First-principles data

Formula  Symmetry  Case  Theory  Remark  Result
orthorhombic HfO2  Pca21, orthorhombic  Vac_O–H_i complex  r²SCAN  -  metastable (+2/+3) level relative to the valence band maximum 2.90 eV; metastable (-2/-1) level relative to the valence band maximum 4.73 eV; metastable (-3/-2) level relative to the valence band maximum 4.64 eV
tetragonal AgHg2AlTe4  I-42m, tetragonal  Ni_Al  r2SCAN+rVV10 with HSE06 band edges  -  zero-phonon line for electron capture in charge state 0 0.53 eV; d_FC (electron capture, initial charge state 0) 0.17 eV; average phonon energy for electron capture in charge state 0 13 meV; HR factor S, lower limit (e⁻ capture, charge state 0) 13.4; classical barrier for nonradiative electron capture in the 0 charge state 0.19 eV; PL peak position for radiative electron capture by the 0 charge state 0.36 eV
MgZn2S3  Cmc21  (010) surface, ending in MgZn2S3 over MgZn2S3  r²SCAN  -  energy of occupied surface states above the valence band maximum 0.12 eV; scalar surface stress ½ Tr f (positive if tensile) 0.0 N/m
monoclinic Ag2CdSiSe3S  Cm, monoclinic  F_Se, site 2a at 0.67 0 0.24  r2SCAN+rVV10 with HSE06 band edges  further charges may be stable  (-1/+1) level relative to the valence band maximum 1.46 eV; (-1/+1) level's depth below the conduction band minimum 0.05 eV
beta-B2O3  -  O_i, in the growth that favours it most  r2SCAN with HSE06 band edges  -  defect formation energy of the +2 charge state for E_F at the valence band edge 1.96 eV; defect formation energy of the +1 charge state for E_F at the valence band edge 2.22 eV; defect formation energy of the 0 charge state for E_F at the valence band edge 4.83 eV; defect formation energy of the -1 charge state for E_F at the valence band edge 9.39 eV; defect formation energy of the -2 charge state for E_F at the valence band edge 13.64 eV
tetragonal NiRhP  P4/nmm, tetragonal  isolated Sr impurity  r²SCAN  it replaces Rh; with a chemical potential of -1.05 eV for the replaced atom  solution energy E_sol (elemental solute reference) 2.06 eV
monoclinic SrAlF5  P21/c, monoclinic  S_F, site 4e at 0.22 0.61 0.85, in the growth that favours it most  r2SCAN with HSE06 band edges  further charges may be stable  defect formation energy of the +3 charge state for E_F at the valence band edge -5.85 eV; defect formation energy of the +2 charge state for E_F at the valence band edge -3.99 eV; defect formation energy of the +1 charge state for E_F at the valence band edge -1.09 eV; defect formation energy of the 0 charge state for E_F at the valence band edge 2.76 eV; defect formation energy of the -1 charge state for E_F at the valence band edge 8.16 eV
triclinic La2MgMoO6(1-11)  P-1, triclinic  2 O termination above O  r2SCAN+U  -  Mo magnetic moment (topmost sites, within atomic spheres) 0.93 μB
tetragonal UMn2Ge2(001)  I4/mmm, tetragonal  a half layer of U termination above Ge  r²SCAN  -  out-of-plane displacement of outer uranium atoms (positive away from the slab centre) -0.36 Å
WMoS4  Cmm2  F on S's site, site 4e at 0 0.12 0.33  r2SCAN+rVV10 with HSE06 band edges  -  (0/+1) level relative to the valence band maximum 0.71 eV; donor ionization energy (0/+1) 0.82 eV; acceptor ionization energy (-1/0) 1.34 eV; (-1/0) level's depth below the conduction band minimum 0.19 eV
double perovskite Sr2ScTaO6  P21/c, monoclinic  vanadium on the scandium site  HSE06  -  (+1/+2) level relative to the valence band maximum 1.68 eV; (+1/+2) level's depth below the conduction band minimum 3.42 eV; (0/+1) level relative to the valence band maximum 2.51 eV; donor ionization energy (0/+1) 2.59 eV; acceptor ionization energy (-1/0) 3.90 eV; (-1/0) level's depth below the conduction band minimum 1.20 eV
LaBiCu2O2Se2  P4mm  self-trapped hole  r²SCAN  no self-trapped carrier was found  E_ST 0.00 eV
hexagonal Ni3Sn(10-11)  -  2 Ni termination above NiSn  r²SCAN  -  surface energy per unit area 1.86 J/m2
wurtzite GaN  P63mc  C on Ga's site next to P on N's site  HSE06  C_Ga–P_N(+5) may not be converged; C_Ga–P_N can rearrange into a lower defect  binding energy E_b (isolated defects minus complex) for p-type limit, E_F = E_v 2.81 eV
stannite Cu2MnSnSe4(103)  -  a half layer of Cu termination above Se and Sn  r²SCAN  -  WF 5.17 eV
monoclinic Sc4SeS5  C2/m, monoclinic  F_S, site 4i at 0.34 0 0.67, in the growth that favours it most  r2SCAN with HSE06 band edges  Its formation energy is below zero at every Fermi level, so either the crystal takes up this defect in bulk, or a competing phase that would limit it isn't listed  defect formation energy of the +1 charge state for E_F at the valence band edge -1.34 eV; defect formation energy of the 0 charge state for E_F at the valence band edge -0.37 eV